Calculated properties

We ran rev-vdW-DF2 on Al(CH3)3 adsorbed on the bare TaC(100) surface (coverage 0.78 × 10¹⁴ cm⁻², molecular state) and found that its shortest bond from adsorbate Al to surface C is 2.05 Å.